Computed values

ordered Ga0.875Al0.125As (F-43m), La_Al, an ordered alloy / HSE06 / nearest-neighbor La-As distance (charge state 0) 2.76 Å / off-centre displacement of the La atom at charge 0 1.10 Å
amorphous oxide of In and Zn in the atomic ratio 1:2, O atom (of a hydroxyl; neighbours Zn at 1.99 Å (which has 4 O), Zn at 2.03 Å (4 O), Zn at 2.12 Å (6 O); H at 0.986 Å; 0.99 Å from the defect) at interstitial H (charge +1; as a hydroxyl; nearest metals Zn at 2.3 Å, Zn at 2.4 Å, In at 2.5 Å, Zn at 2.5 Å and Zn at 2.6 Å) / HSE06 on r²SCAN geometries (remark: such values missed their lab check; a learned potential made the glass) / ¹⁷O QCC (C_Q) -5.05 MHz / quadrupolar asymmetry 0.41
Ti_Ga near the a-HfO2/a-InGa3Zn2O8 interface, 0.5 Å into the amorphous InGa3Zn2O8 from interface 2, at a site bonded to 4 O / HSE06 (remark: one site in one model; this method missed its lab check) / isotropic HFCC (47Ti) of the atom with the largest spin population, charge state 0 32.4 MHz
isolated Ag adatom at the A-type step (square microfacet) of Au(111) / PBEsol (remark: the same calculation in r2SCAN+rVV10 missed its lab check on metal adatoms) / adsorption energy at the step foot, relative to the free atom (negative = bound) -3.041 eV
3-atom zinc cluster on oxygen-covered W(110) (1/2 monolayer, three-fold hollows, 2×1), lowest form found, unreacted with the surface / PBEsol (remark: the same calculation in r2SCAN+rVV10 missed its lab check) / energy gain per atom on clustering of isolated adatoms (positive if clustering is favorable) 0.23 eV / energy to remove one atom from the cluster as an isolated adatom 0.36 eV / formation energy per atom with respect to bulk metal 0.28 eV / binding energy per atom relative to free atoms (positive = bound) 1.30 eV
the aqueous oxidation of the Ge-Ge bond of Ge(GeH3)2(OH)-GeH3 (a cluster model of germanium) by H2O2 with NH3, 3 further explicit waters, etchant at 1 mol/L, its parts already together, multistep oxidation / ωB97M-V/SMD//B3LYP-D4 (remark: this method missed its lab check; in ωB97M-V/SMD it lies below a neighboring minimum, so is no barrier from that side) / first transition-state free energy with respect to infinitely separated reactants (germanium–oxygen bond formation and hydrogen transfer, 25 °C) 33.4 kJ mol⁻¹
baddeleyite-type hafnium oxide, Y_Hf-Sn_Hf, charge +1, spin 1, about C1 symmetry / HSE06 / total spin population on the Hf atoms -0.06 electrons / total spin population on the O atoms 2.06 electrons / total spin population on the Sn atoms -0.01 electrons / total spin population on the Y atoms 0.01 electrons
bare TiN(100), ordered monolayer of the sulfonic acid C8H18O3S (R-SO3H → RSO3* + ½ H2, R = octyl), 3.74 molecules per nm², 1 per cell / r²SCAN+rVV10 on rev-vdW-DF2 geometries (remark: not checked against measurements) / SAM formation energy per molecule vs the unfunctionalized surface and gas-phase precursor (negative if exothermic) -3.53 eV / bare-substrate work function 2.79 eV
wurtzite gallium nitride, F_i-V_Ga, net spin 2 μB at charge 0 and 1 μB at charge -1 / r²SCAN + one-dimensional multiphonon theory with HSE06 coupling (remark: the same atoms are lower as another defect; the spin is unsure; from an extrapolated curve; such values missed their lab check badly, and real capture can be far faster) / direct non-radiative multiphonon capture cross-section for electrons at 300 K, defect initially in charge state 0 7.9e-21 cm²
Si2CN4 (Aea2), interstitial Ru / HSE06 (remark: a lower state may be missing; less sure for a partly filled d or f shell; the host's gap may be too narrow; this method missed its lab check) / (2+/+) level relative to the valence band maximum 1.68 eV / (2+/+) level's depth below the conduction band minimum 4.10 eV / (+/0) level relative to the valence band maximum 2.54 eV / (+/0) level's depth below the conduction band minimum 3.25 eV
β-gallium oxide (C2/m), Mo_Ga, on the Ga site with 6 O neighbours at a mean 2.00 Å, net spin 0 μB at charge +3 and 1 μB at charge +2, in a metastable form at charge +3 / HSE06 / mass-weighted atomic displacement between the relaxed +3 and +2 charge states 2.60 amu^½ Å / max. atomic displacement, +3/+2 0.13 Å
interstitial B at the coincidence interface of tetragonal WSi2(110) with Ti-terminated TiN(111), most stable interstitial site, one solute atom per 0.71 nm², matched at 4:9 surface cells, rotated by 0.2°, TiN strained by 1.2% and 0.4% / r²SCAN (remark: not checked against measurements; an idealized interface, with no sites tried inside the TiN) / E_seg relative to a bulk WSi2 interstitial site (negative = bound) -2.19 eV
initially bare Mo(100), then modified (added N: 15.2 per nm²), recoil ejection of MoN from the surface, kick along the outward normal to the group MoN as a whole with ligands that it shared with its neighbours, which has 8 Mo-Mo, 3 Mo-N and 2 N-Mo bonds to the surface and whose Mo lies 1.07 Å below the highest atom, 0.79 nm² cell at 0 K / RPBE on r²SCAN geometries (remark: the same calculation in r2SCAN missed its lab check on differences between elements' cohesive energies) / frozen-fragment dissociation energy for loss of neutral MoN 8.67 eV
(11-20) face of 4H-SiC, initially bare, after uptake of 7.5 O per square nanometre, removal of one surface atom as Si(g), 1.07 nm² cell / r²SCAN+rVV10 (remark: not checked against measurements; a rebuilt layer, which a real surface needn't reach; an upper bound) / E_removal (easiest site found, any ligands from the surface) 9.30 eV
three-step thermal ALD of Rh on Rh(211) using MeCpRh(CHD), then O2, then H2, doses: 10 Pa for 2 s then 100 Pa for 10 s then 100 Pa for 10 s, with 5 s purges, chd: 1,3-cyclohexadiene / a mean-field microkinetic model on rev-vdW-DF2 (worse than guessing on published processes) (remark: this model missed its lab check; every site acts as a step edge in the model; the precursor already loosens a ligand as it lands; the model has no sink for the precursor's carbon, so any that stays limits growth; by-products leave only because the model's crowding weakens their binding; self-limited growth) / net per-cycle Rh growth at 100 °C 3.0 atoms/nm²
GaAs(110) with Ga–OH and As–H termination, one ligand per top-layer atom, etch step *Ga + *OH + HF(g) + NH3(g) → *Ga-F + H2O(g) + NH3(g) (HF turning OH into H2O, with NH3 as the proton's relay), 1.35 nm² cell / ωB97M-V//r²SCAN+rVV10 (remark: not checked against measurements; a lower path may exist; the surface is metastable, as it has a lower form) / E_a from the adsorbed state 0.21 eV / transition state energy with respect to the separated reactants -0.97 eV / reverse activation barrier relative to the adsorbed products 0.55 eV / effective activation energy E_a,eff (largest uphill climb from any state to a later one, desorption included) 1.14 eV